Formula	Symmetry	System	Theory	Remark	Result
orthorhombic LiAlS2	Pna21, No. 33	-	G0W0@r²SCAN	-	calculated minimum direct gap minus fundamental gap from G0W0, excluding exciton binding 0.02 eV
monoclinic Nd4Te3S4	C2/m, No. 12	-	DFT (PBE)	4f levels left out	calculated Eg (direct) 1.25 eV
tetragonal U2As3	P4/nmm, No. 129	-	DFT (PBE)	-	atomic volume 22.5 Å3/atom
orthorhombic TaFeP	Pnma, No. 62	-	DFT (r2SCAN)	-	density 11.92 g cm⁻³; energy of cohesion 6.07 eV per atom; N(EF) 0.231 per eV per atom
cubic BeAlB	F-43m, No. 216	-	DFT (PBE)	-	formation energy from the elements -0.05 eV per atom
cubic Cs2ThCl6	Fm-3m, No. 225	-	DFT (PBE)	-	net magnetization 0.00 μB/atom
baddeleyite-type NbON	P21/c, No. 14	-	DFT (r2SCAN)	-	electronic contribution to the dielectric constant from r2SCAN 9.40
LiZnN	F-43m	-	derived from the RPA on formation and cohesion (on PBEsol's orbitals)	-	random-phase approximation (RPA) formation energy E_f normalized per N atom -1.08 eV
monoclinic Y2Pt3Si	P21/c, No. 14	spin-restricted	DFT (r2SCAN)	-	density 11.38 g cm⁻³; energy of cohesion 6.26 eV per atom; N(EF) 0.433 per eV per atom
rhombohedral Li4SrEuPb2	R-3m, No. 166	-	DFT (r2SCAN)	-	formation energy from the elements -0.50 eV per atom
trigonal HfAs2O6F2	P-3, No. 147	-	evGW0 from r²SCAN	-	minimum vertical QP gap in eigenvalue-only self-consistent GW with fixed W (evGW0) 8.45 eV
TlCuTe	P4/nmm	-	DFT (r2SCAN)	-	atomic volume 26.8 Å3/atom
tetragonal KCrTiF6	P4mm, No. 99	-	r²SCAN+U	-	net magnetization 0.00 μB/atom
trigonal GdY2H4	P3m1, No. 156	-	DFT (r2SCAN)	-	net magnetization 1.19 μB/atom
tetragonal MgPo	P42/mnm, No. 136	-	HSEsol	-	calculated VBM–CBM gap 1.85 eV
tetragonal Ni4RhH4	I4/m, No. 87	-	DFT (r2SCAN)	the magnetic order is undecided	site magnetic moment (max.) 0.34 Bohr magnetons; magnetization 0.29 T; abs(P(EF)) 60 %; energy gain of the FM state over the most stable alternative spin configuration 4 meV per magnetic atom